Computed values

| crystal | symmetry | method | remark | result |
|---|---|---|---|---|
| Li2TeS3 | Cc | r2SCAN | doubtful: it relaxed to a cell whose proportions differ from the given one's by over 8% | transverse wave speed c_T in a polycrystalline solid 2.042 km s⁻¹; elastic Debye temperature θ_D 240.7 K |
| MgMoPd6 | P4/mmm, #123 | r2SCAN | - | heat of formation -0.30 eV atom⁻¹ |
| Ti3Co2Ga3 | P-62m | r2SCAN+rVV10 | - | heat of formation -0.49 eV atom⁻¹ |
| Al4P3Sb | Pmm2, #25 | HSE06 | - | heat of formation -0.58 eV atom⁻¹ |